Computed values

Crystal; Symmetry; System; Theory; Result
Cd3HgS2Te2; P3m1; -; MACE-MPA-0 (machine-learned potential); wavenumber of the lowest-lying optical phonon at the Brillouin zone centre (negative if imaginary) 22.91 cm⁻¹
BaSi2; P6/mmm; +1% strain along [11-20], no Poisson relaxation; PBEsol+SOC; "density of states within about 0.2 eV of the Fermi energy 0.613 states/eV per atom; average band velocity magnitude at E_F 5.553 10⁵ m/s"
V5Pb; Cmmm; -; HSE06; wavenumber of the lowest-lying optical phonon at the Brillouin zone centre (negative if imaginary) 124.9 cm⁻¹
Sr4AgAs; P2/m; -; r²SCAN+D3(BJ); bulk modulus K 19 GPa